Simulation summary

crystal  space group  system  method  remark  result
rocksalt CaO with 2 Ca replaced by Ba in a supercell of 16 formula units  -  one quasi-random realization, no residual stress  DFT (LDA)  not checked against measurements  mixing enthalpy at 0 K relative to 0.875 rock-salt CaO + 0.125 rock-salt BaO 120.5 meV per formula unit
β-Si3N4(0001) with 6.0 F and 6.0 NH per nm²  -  reacted Zr(NMe2)4 (split into C6H18FN3Zr (with F from the slab, with no bond to the surface) and C2H6N (on Si)), coverage 0.67 per nm²  r2SCAN on r2SCAN+rVV10 geometries  other products may be lower  vacuum-level shift upon adsorption (vs. the adsorbate-free surface) -0.80 eV
cobalt monosilicide (CoSi)  P2<sub>1</sub>3, #198  S hopping between interstitial positions  RPBE + harmonic transition-state theory on rescaled r2SCAN geometries and vibrations  not checked against measurements; the small cell strains the interstitial, raising its energy; the small cell strains the saddle, raising its energy; most of the impurity would be trapped at vacancies, so a measured diffusivity would be lower  base-10 logarithm of the diffusivity D (m²/s) at 100 °C -12.4; base-10 logarithm of the diffusivity D (m²/s) at 400 °C -10.3; base-10 logarithm of the diffusivity D (m²/s) at 800 °C -9.4; diffusion E<sub>a</sub> (local Arrhenius slope, 400 °C) 0.34 eV; base-10 logarithm of the Arrhenius prefactor for diffusion in m²/s at 400 °C -7.8
H-terminated InN(000-1) apart from the reaction site  -  reaction C2H5* + H* → C2H6(g) (recombinative desorption) at two neighbouring top atoms (N-C2H5 and N-H), H coverage of 3/4 monolayer, surface supercell of 1.30 nm²  r2SCAN+rVV10  its electronic state is in doubt  Bader charge of the reacting H atom at the transition state 0.23 e; Bader charge of the reacting C atom at the transition state -0.08 e
Zn<sub>2</sub>SnO<sub>4</sub> (P<sub>4122</sub>), with 12.5% of Sn replaced by W (1.5 × 10^21 cm^-3)  -  without spin-orbit coupling, periodic arrangement of neutral dopant atoms, undoped bulk r2SCAN cell dimensions  LAK on r2SCAN geometries  not checked against measurements; dopant states pin the Fermi level, so the carrier count is an estimate  electron–dopant scattering potential (rms matrix element × cell volume) for states 0.81 Å⁻¹ apart and 1.69 eV from the band edge 44 eV Å³
fluorinated rutile GeO<sub>2</sub>(110) surface (5.6 terminal and 5.6 bridging F per nm²) after adsorption of 7.5 HF per nm²  -  removal of one surface atom as H2O(g), 1.07 nm² slab cell  r2SCAN+rVV10  not checked against measurements; a rebuilt layer, which a real surface needn't reach; an upper bound; sensitive to the slab's thickness  E<sub>rem</sub>, lowest value among the sites found, any ligands sourced from the surface 1.81 eV
(101)-oriented alpha-cristobalite SiO<sub>2</sub> with 4.9 Q3 Si-OH surface sites per nm²  -  band of the bend of OH bonded to Si (mixed with the antisymmetric Si-O stretch of O bonded to two Si; the higher in wavenumber of 2 such; one mode per cell) at the reacting site after the step O-SiMe3* + SiH(NMe2)3 → O-SiH(NMe2)2* + SiMe3(NMe2) (earlier: SiMe3(NMe2) binds at O-H and loses NMe2 as HNMe2), 1.6 nm² per periodic cell  rev-vdW-DF2  not checked against measurements; the product may have lower forms  integrated IR absorption intensity per cell, polarised along the surface normal 66 km/mol
upper-layer-shifted SnSSe/SnSe<sub>2</sub> bilayer, 5/12 of the long diagonal from AbC CbA, with SnSSe on top ordered S-Sn-Se from the bottom  -  strain-matched to a common lattice, stacking letters run upward with anion sites capitalized, AbC AcB falls at 1/3  r2SCAN+rVV10  not checked against measurements  E − E(AbC AcB) 10.24 meV per unit cell; d<sub>int</sub> (distance between the layers' facing atomic planes) 3.151 Å; dipole potential step (upper vacuum relative to lower vacuum) 254.3 mV